At the DFT (PBEsol) level, a (11-20)-oriented surface of gallium aluminum nitride (Ga3AlN4) (P3m1, #156) (slab thickness = 4.7 Å) shows a conduction band minimum below the vacuum level of 4.13 eV.
At the DFT (PBEsol) level, a neutral interstitial carbon atom (C_i) in yttrium hexaboride (YB6) (Pm-3m, #221) (supercell size: 28 atoms) shows a density of electronic states g(E) within roughly 0.4 eV on either side of the Fermi level of 0.116 states/eV per atom.
According to DFT (PBEsol), a neutral Si vacancy (next to 3 Hf and 3 Ti) in HfNb2TiSi4 (R3m) (32-atom cell, from the pure elements) has a defect formation energy of 1.94 eV.
According to DFT (PBE), a substitutional zinc impurity at the gallium site (ZnGa) in sodium lithium gallium hydride (NaLiGaH2) (I4mm, #107) (substitution level 1/5) (remark: doubtful) has an average nearest-neighbor distance at the doped site of 1.856 Å.
At the PET-OMat-S (machine-learned potential) level, ZnMgGeSiN4 (P1, #1) shows a shear sound speed (polycrystalline) of 4.686 km/s and a ΘD (elastic) of 690.5 K.
According to CHGNet 0.3.0 (machine-learned potential), face-centered cubic cobalt(110) (slab thickness = 15.0 Å) has a surface energy σ of 1.70 J/m². Measurements on Co (Fm-3m) find a mean surface energy of 2.282 J/m² (high temperature, near melting point).
According to GLLB-SC, Mg3CdSeTe2S (Pmm2, #25) has a computed Eg of 3.09 eV.
According to MACE-MPA-0 (machine-learned potential), a (110)-oriented surface of niobium phosphide (NbP) (I41md, #109) (slab thickness = 5.9 Å) has a surface energy σ of 1.88 J/m².
At the MACE-MPA-0 (machine-learned potential) level, a neutral interstitial hydrogen atom (H_i) in titanium molybdenum nitride (TiMoN2) (P-3m1, #164) (biaxially strained by +0.5% in the (0001) plane, supercell of 36 atoms, pure-element chemical potentials) shows a defect formation energy of 1.42 eV.
According to DFT (PBE), the neutral cadmium vacancy (VCd) (site 1 of 4) in Cd4S3Se (P3m1, #156) (32-atom supercell, elemental reference states) has a defect formation energy of 3.77 eV.
At the rev-vdW-DF2 level, a two-dimensional structure of monoclinic germanium phosphide (1 layer thick) shows a conduction band minimum below the vacuum level of 4.20 eV.
At the r2SCAN meta-GGA level, cobalt nickel silicide (CoNi2Si6) (Immm, #71) shows an enthalpy of formation of -0.42 eV atom⁻¹.